MnNi5 in Cmmm (compare: mixture) was studied in PBEsol against the same mixture relaxed again, where its ΔE vs. competing-phase mixture (PBEsol) equals 6 meV atom⁻¹.
Within PBEsol against the same mixture relaxed again, CrSi2-type TaGe2 (compare: mixture) is found to have a ΔE vs. competing-phase mixture (PBEsol) of -91 meV atom⁻¹.
PtTl2 in No. 140 (compare: mixture) was studied in PBEsol against the same mixture relaxed again, where its ΔE vs. competing-phase mixture (PBEsol) equals 2 meV atom⁻¹.